First-principles data

With B3LYP-D4/C-PCM with 12 explicit outer waters, we obtain for [RuF5(OH)]²⁻ dissolved in water (octahedral, triplet) a d_avg(Ru–F) of 1.959 Å, a Ru–O(H) bond length (avg.) of 1.916 Å, a number of hydrogen bonds donated to outer-sphere water molecules of 1 and a number of hydrogen bonds donated to the solute by outer-shell water molecules of 8. Calculations on aqueous-phase [RuF(OH)4(H2O)]− (octahedral, triplet) with B3LYP-D4/C-PCM with 12 explicit outer waters (remark: a structure keeps a stray imaginary mode) yield a d_avg(Ru–F) of 1.949 Å, a Ru–O(H) bond length (avg.) of 1.979 Å, an average Ru–Ow bond distance of 2.108 Å, a number of hydrogen bonds donated to outer-sphere water molecules of 6 and a number of hydrogen bonds donated to the solute by outer-shell water molecules of 8. With B3LYP-D4/C-PCM with 12 explicit outer waters, we obtain for [RuF(OH)5]²⁻ dissolved in water (octahedral, triplet) (remark: a species may have a lower form) a d_avg(Ru–F) of 2.028 Å, a Ru–O(H) bond length (avg.) of 1.990 Å, a number of hydrogen bonds donated to outer-sphere water molecules of 4 and a number of hydrogen bonds donated to the solute by outer-shell water molecules of 10. With B3LYP-D4/C-PCM with 12 explicit outer waters, we obtain for [RuO2F(OH)(H2O)] dissolved in water (trigonal bipyramidal, triplet) a d_avg(Ru–F) of 1.970 Å, a mean distance from ruthenium to its oxo oxygen atoms of 1.711 Å, a Ru–O(H) bond length (avg.) of 1.864 Å, an average Ru–Ow bond distance of 2.038 Å, a number of hydrogen bonds donated to outer-sphere water molecules of 3 and a number of hydrogen bonds donated to the solute by outer-shell water molecules of 3. Calculations on aqueous-phase [RuF5(H2O)]− (octahedral, triplet) with B3LYP-D4/C-PCM with 12 explicit outer waters yield a d_avg(Ru–F) of 1.934 Å, an average Ru–Ow bond distance of 1.987 Å, a number of hydrogen bonds donated to outer-sphere water molecules of 2 and a number of hydrogen bonds donated to the solute by outer-shell water molecules of 6. Calculations on aqueous [RuF2(OH)2(H2O)2]⁻ (octahedral, doublet) with B3LYP-D4/C-PCM with 12 explicit outer waters yield a d_avg(Ru–F) of 2.019 Å, a Ru–O(H) bond length (avg.) of 2.018 Å, an average Ru–Ow bond distance of 2.112 Å, a number of hydrogen bonds donated to outer-sphere water molecules of 4 and a number of hydrogen bonds donated to the solute by outer-shell water molecules of 7.